Computed values

With r2SCAN+rVV10 shifted to the HSE06 gap, we obtain for KSrAs [Pnma] a n(0) of 2.44, an electronic dielectric constant of 5.97, a real part of the complex refractive index at 589 nm of 2.85, a Δn (long-wavelength limit) of 0.050, a Δn(589 nm) of 0.241 and an energy at which direct absorption first reaches 1 per micrometre of 2.16 eV. Calculations on Ti3MnRu2 [P4/mmm] with r2SCAN yield a product of resistivity and electron mean free path along the least favourable axis of 73.7 ×10⁻¹⁶ Ω m². Calculations on KNa2 [P63/mmc] with r2SCAN yield an interband contribution to ε_2 at 0.5 eV of 40, an interband contribution to ε_2 at 0.75 eV of 12, an interband contribution to ε_2 at 1 eV of 4.5, an interband contribution to ε_2 at 1.25 eV of 2.2, an interband contribution to ε_2 at 1.5 eV of 1.2 and an interband contribution to ε_2 at 2 eV of 0.58. Calculations on LiCm2RuO6 [P2_1/c] with r2SCAN yield a m_h* along b of 2.9 m_e, a hole eff. mass (5° from a) of 3.6 m_e and a hole effective mass at 5° from the normal to the ab plane of 4.1 m_e. With r2SCAN+U, we obtain for BaCuHg2F8 [P-1] an absolute value of the spin moment μ_S at the Cu site (SOC included) of 0.78 Bohr magnetons. Calculations on K3CmO3 [Imma] with r2SCAN shifted to the HSE06 gap yield a n(0) of 1.80, an electronic dielectric constant of 3.24, a real part of the complex refractive index at 589 nm of 1.91, a Δn (long-wavelength limit) of 0.083, a Δn(589 nm) of 0.073 and an energy at which direct absorption first reaches 1 per micrometre of 2.11 eV. With r2SCAN, we obtain for Ca2HfTaAs4 [P2/m] an interband contribution to ε_2 at 3 eV of 8.0 and an interband contribution to ε_2 at 5 eV of 11. With r2SCAN, we obtain for Cu2SiSe3 [Cc] a number of electrons in occupied 3d states per Cu atom of 9.8, a DOS-weighted average of E − E_VBM over occupied Cu 3d states of -2.07 eV, a number of electrons in occupied 3p states per Si atom of 2.3, a number of electrons in occupied 4p states per Se atom of 4.6 and a DOS-weighted average of E − E_VBM over occupied Se 4p states of -4.23 eV. With r2SCAN+rVV10, we obtain for C3H7NS [P2_12_12_1] a number of electrons in occupied 3p states per S atom of 4.4 and a DOS-weighted average of E − E_VBM over occupied S 3p states of -1.52 eV. With r2SCAN, we obtain for Ni25Si9 [P-3] an avg. Bader vol. (Ni) of 10.8 Å3 and an avg. Bader vol. (Si) of 10.2 Å3. Calculations on caoxite (CaC2O4·3H2O) with r2SCAN+rVV10 yield a formation energy per atom of -1.5 eV atom⁻¹. With r2SCAN+rVV10, we obtain for Gd2GeBr2 [P-3m1] a minimum gadolinium–germanium bond distance d_min of 2.90 Å and a minimum gadolinium–bromine bond distance d_min of 2.97 Å.